When an In atom (bonded to 5 O; to 6 O without the defect; 2.56 Å from the defect) at an O vacancy (charge 0; the missing O was bonded to 2 In and 1 Zn; nearest metals In at 2.0 Å, Zn at 2.3 Å, In at 2.6 Å, Zn at 2.6 Å and In at 3.0 Å) in amorphous oxide with a metal composition of In:Ga:Zn = 2:1:3 is calculated with HSE06 on r2SCAN geometries (remark: such values missed their lab check, which had only other elements; a learned potential made the glass; it may ionize in a larger cell), the quadrupole coupling C_Q of ¹¹⁵In is 284 MHz. When osmium at the coincidence-lattice interface of copper (111) with the (0001) face of β-phase Si3N4 (1 solute per 0.50 nm², 9:1 surface unit cell match, twist angle 0°, Si3N4 strain -0.3% and -0.3%) is calculated with RPBE (remark: the same calculation in r2SCAN missed its lab check; an idealized interface, with no sites tried inside the Si3N4; the conductor would break within itself first; the fracture surfaces are metastable), the Rice-Wang change in the work of separation per solute atom (negative if embrittling) (solute on the Cu fracture surface) is 0.48 eV. When the band of the rock of CH3 bonded to N (mixed with the umbrella of CH3 bonded to Si; the highest in wavenumber of 4 such; one mode per cell) at the reacting site before the step O-H* + O-SiMe2(NMe2)* → (O)2SiMe2* + HNMe2 (earlier: SiMe2(NMe2)2 binds at O-H and loses NMe2 as HNMe2) on amorphous InGaZnO4 surface with 6.9 OH groups per nm² (slab model with a cell area of 1.2 nm²) is calculated with rev-vdW-DF2 (remark: not checked against measurements; one small patch, and a learned potential made the glass), the infrared intensity (per cell, field normal to the surface) is 12 km/mol. When the reaction [Sc(C5H7O2)(H2O)5]²⁺ ⇌ [Sc(C5H7O2)(OH)(H2O)3]⁺ + H2O + H⁺ in aqueous solution (ligand, in any protonation state: acetylacetonate) is calculated with PBE0-D3(BJ)/SMD//B3LYP-D4 with no outer waters and a literature proton hydration energy (remark: the same calculation in ωB97M-V/SMD missed its lab check; the method's mean absolute error on like measurements is 4.1 log units), the pKa at 25 °C is 1.9. We ran r2SCAN ΔSCF on r2SCAN+rVV10 geometries on a C atom (in a molecule with no bond to the surface; bonded to 3 H and N; one of 4 alike) of intact adsorbed tetramethylethylenediamine on α-cristobalite SiO2(101) surface with 4.9 single silanol groups per nm² (surface coverage 0.61 nm⁻²) (remark: its lab check passed, but had no case like this) and found that its core-level C 1s binding energy (from the vacuum level of the adsorbate-free surface, calibrated to one measured line) is 291.79 eV. When yttrium-site vanadium in cubic yttria (lowest-energy configuration for each charge state) is calculated with DD-r2SCAN (remark: the supercell may bias an open shell's anisotropy; not checked against measurements), the lowest principal value of the elastic dipole (positive if it expands the crystal) (charge -1, Fermi level at the valence band top) is -5.6 eV, the middle principal value of the elastic dipole (positive if it expands the crystal) (charge -1, Fermi level at the valence band top) is -5.6 eV and the highest principal value of the elastic dipole (positive if it expands the crystal) (charge -1, Fermi level at the valence band top) is -2.6 eV. We ran r2SCAN on r2SCAN+rVV10 geometries on a surface Hf atom (bonded to 4 O and 2 F, and to F of the adsorbate; 0.9 Å below the adsorbate-free surface's top heavy atom) beside intact adsorbed MoF6 on monoclinic HfO2 with a fluorinated (001) face carrying bridging fluorine at an areal density of 7.6 nm⁻² (surface coverage 0.95 nm⁻²) (remark: one of several forms of this termination; the surface is metastable, as it has a lower form; partly dissociated, with a bond stretched by over 18%; at best metastable, as a reacted form is lower) and found that its Bader charge of Hf (ground state) is 2.70 e and its Bader charge of Hf (with the core hole, counting its charge) is 2.89 e. When one Ne atom in glassy Ta2O5 (at one cell's bottleneck, in a ring of 5 Ta and 5 O atoms, centred 1.79 Å from the nearest atom of the undisturbed glass, closest contact Ne to O 2.19 Å) is calculated with r2SCAN+rVV10 (remark: a learned potential made the glass), the length of the hop over the barrier is 6.2 Å, the largest net move of an atom of the glass in the hop over the barrier is 0.5 Å, the barrier of that single hop from its shallower side (at coarser settings) is 1.42 eV and the barrier of that single hop from its deeper side (at coarser settings) is 1.87 eV. We ran harmonic transition-state theory on r2SCAN+rVV10//rev-vdW-DF2 on AlFI* → AlF* + I* on the Al-terminated Ni2Al3(10-11) surface (remark: the same calculation in rev-vdW-DF2 missed its lab check on barriers) and found that its log10 of the forward rate constant in s⁻¹ (200 °C) is 9.7, its log10 of the forward rate constant in s⁻¹ (300 °C) is 10.1, its log10 of the forward rate constant in s⁻¹ (400 °C) is 10.4 and its log10 of the backward rate constant in s⁻¹ (300 °C, per site at unit coverages) is 4.4. When the reaction of WH2(O)Cl2 with H2 to form WH3(O)Cl and HCl in the gas phase is calculated with transition-state theory with Eckart tunneling on PBE0-D3(BJ)//ωB97X-D3(BJ) (ωB97X-V for some structures) (remark: the same calculation in ωB97M-V missed its lab check on rates), the log10 of the rate constant in cm³ molecule⁻¹ s⁻¹ (100 °C, high-pressure limit) is -25.8, the log10 of the rate constant in cm³ molecule⁻¹ s⁻¹ (200 °C, high-pressure limit) is -22.9, the log10 of the rate constant in cm³ molecule⁻¹ s⁻¹ (300 °C, high-pressure limit) is -20.9 and the log10 of the rate constant in cm³ molecule⁻¹ s⁻¹ (400 °C, high-pressure limit) is -19.6. When the beryllium–vacancy complex (Be(Ga)–V(As)) in gallium(III) arsenide (GaAs) (+1 charge state, S = 1/2, symmetry close to Cs) is calculated with PBEsol on HSE06 geometries (remark: this charge is never the stable one), the net spin on all the As atoms is 0.28 electrons, the net spin on all the Be atoms is 0.04 electrons and the net spin on all the Ga atoms is 0.68 electrons. When an O atom (bonded to 4 Zn; 3.25 Å from the defect) at an O vacancy (charge 0; the missing O was bonded to 4 Zn; nearest metals Zn at 1.6 Å, Zn at 1.7 Å, Zn at 1.7 Å, Zn at 2.0 Å and Zn at 3.1 Å) in amorphous ternary oxide containing gallium and zinc in a mole ratio of 1 to 5 is calculated with r2SCAN meta-GGA (remark: not checked against measurements; a learned potential made the glass; with the core hole its sign may differ), the initial-state O 1s binding-energy shift (relative to its element's mean in the defect-free film) is -0.01 eV and the initial-state O 1s binding-energy shift (relative to the same atom without the defect) is 0.09 eV. We ran r2SCAN meta-GGA on Mg migration by the vacancy mechanism in Hf in P63/mmc (on Hf's site, paired with a vacancy of Hf) (remark: not checked against measurements) and found that its migration barrier (within the (001) plane) is 1.01 eV, its upper bound on the migration barrier (in all three dimensions) is 1.13 eV, its top of the highest hop in which the guest moves (above the lowest guest-vacancy pair) is 0.96 eV and its solute-vacancy binding energy (positive if they attract) is 0.03 eV. We ran optB88-vdW//rev-vdW-DF2 on the reaction AlI3* → AlI2* + I* on Al/Rh-terminated RhAl(110) precovered with 4.9 I per nm² (periodic surface cell of 1.01 square nanometres) (remark: the same calculation in rev-vdW-DF2 missed its lab check on clean surfaces' barriers; an adsorbed state may be short-lived; the barrier may be too high, as the path starts above the reactants' lowest state; no saddle, and the path may rise further) and found that its energy of the proposed path's top above the adsorbed reactant is 0.43 eV. We ran LAK on r2SCAN+rVV10 geometries on 2H-MoS2:Ta (P63/mmc, [Ta] = 5.8×10²⁰ cm⁻³, 3.12% of Mo sites) (layered bulk, neutral dopants in a periodic supercell, undoped r2SCAN+rVV10 lattice parameters, without SOC) (remark: the same calculation in HSE06 missed its lab check) and found that its optical effective mass of the holes is 0.855 m_e and its unscreened plasma energy is 0.964 eV. We ran transition-state theory with Eckart tunneling on ωB97M-V//ωB97X-D3(BJ) on the gas-phase reaction of PtCl2(CO)2 with CH3C(O)OH to form Pt(CH3C(O)O)Cl(CO)2 by proton transfer and HCl elimination (remark: this method missed its lab check on rates) and found that its log10 of the rate constant in cm³ molecule⁻¹ s⁻¹ (100 °C, high-pressure limit) is -19.9, its log10 of the rate constant in cm³ molecule⁻¹ s⁻¹ (200 °C, high-pressure limit) is -18.9, its log10 of the rate constant in cm³ molecule⁻¹ s⁻¹ (300 °C, high-pressure limit) is -18.3 and its log10 of the rate constant in cm³ molecule⁻¹ s⁻¹ (400 °C, high-pressure limit) is -17.8.